Formula; Symmetry; Functional; Result
AuPd2Y6; Immm; r²SCAN; "plasma frequency 1.30 eV; rms Fermi velocity 1.35 ×10⁵ m/s; resistivity times mean free path 43.0 ×10⁻¹⁶ Ω m²; lowest plasma frequency 1.22 eV; highest plasma frequency 1.34 eV; resistivity times mean free path along best axis 40.5 ×10⁻¹⁶ Ω m²"
Ba5Pt2Au; Cmcm; r²SCAN; "plasma frequency 1.80 eV; rms Fermi velocity 3.82 ×10⁵ m/s; resistivity times mean free path 60.9 ×10⁻¹⁶ Ω m²; lowest plasma frequency 1.16 eV; highest plasma frequency 2.33 eV; resistivity times mean free path along best axis 36.9 ×10⁻¹⁶ Ω m²"
Sr6AlIr2O12; C2/m; r²SCAN; "plasma frequency 0.43 eV; rms Fermi velocity 1.62 ×10⁵ m/s; resistivity times mean free path 557 ×10⁻¹⁶ Ω m²; lowest plasma frequency 0.05 eV; highest plasma frequency 0.61 eV; resistivity times mean free path along best axis 296 ×10⁻¹⁶ Ω m²"
ordered Ba0.5Sr1.5Pt; C2/m; r2SCAN+rVV10; "plasma frequency 2.37 eV; rms Fermi velocity 4.63 ×10⁵ m/s; resistivity times mean free path 42.7 ×10⁻¹⁶ Ω m²; lowest plasma frequency 2.20 eV; highest plasma frequency 2.56 eV; resistivity times mean free path along best axis 38.8 ×10⁻¹⁶ Ω m²"
Pt3NiCr; Cmcm; r²SCAN; "plasma frequency 3.54 eV; rms Fermi velocity 2.79 ×10⁵ m/s; resistivity times mean free path 12.9 ×10⁻¹⁶ Ω m²; lowest plasma frequency 2.36 eV; highest plasma frequency 4.04 eV; resistivity times mean free path along best axis 10.2 ×10⁻¹⁶ Ω m²"
AlFeMnCr; R3m; r²SCAN; "plasma frequency 2.11 eV; rms Fermi velocity 2.07 ×10⁵ m/s; resistivity times mean free path 26.1 ×10⁻¹⁶ Ω m²; lowest plasma frequency 0.88 eV; highest plasma frequency 2.51 eV; resistivity times mean free path along best axis 19.0 ×10⁻¹⁶ Ω m²"
Sn2RuSc; I4/mmm; r²SCAN; "plasma frequency 4.97 eV; rms Fermi velocity 6.96 ×10⁵ m/s; resistivity times mean free path 15.0 ×10⁻¹⁶ Ω m²; lowest plasma frequency 4.90 eV; highest plasma frequency 5.11 eV; resistivity times mean free path along best axis 12.7 ×10⁻¹⁶ Ω m²"
Rh3Ni3Cr2; Pmmm; r²SCAN; "plasma frequency 4.75 eV; rms Fermi velocity 3.52 ×10⁵ m/s; resistivity times mean free path 8.43 ×10⁻¹⁶ Ω m²; lowest plasma frequency 4.10 eV; highest plasma frequency 5.09 eV; resistivity times mean free path along best axis 7.28 ×10⁻¹⁶ Ω m²"
La3Ni2Sn4; C2/m; r²SCAN; "plasma frequency 2.25 eV; rms Fermi velocity 3.02 ×10⁵ m/s; resistivity times mean free path 31.1 ×10⁻¹⁶ Ω m²; lowest plasma frequency 1.59 eV; highest plasma frequency 2.85 eV; resistivity times mean free path along best axis 19.6 ×10⁻¹⁶ Ω m²"
Au5Ag4Pd4; I4/m; r²SCAN; "plasma frequency 5.24 eV; rms Fermi velocity 7.80 ×10⁵ m/s; resistivity times mean free path 15.1 ×10⁻¹⁶ Ω m²; lowest plasma frequency 5.00 eV; highest plasma frequency 5.35 eV; resistivity times mean free path along best axis 14.6 ×10⁻¹⁶ Ω m²"
Bi2Ba6NF; Fm-3m; r2SCAN+rVV10; "plasma frequency 3.30 eV; rms Fermi velocity 4.82 ×10⁵ m/s; resistivity times mean free path 22.5 ×10⁻¹⁶ Ω m²"
PdRhMgSb; F-43m; r²SCAN; "plasma frequency 5.68 eV; rms Fermi velocity 5.74 ×10⁵ m/s; resistivity times mean free path 9.10 ×10⁻¹⁶ Ω m²"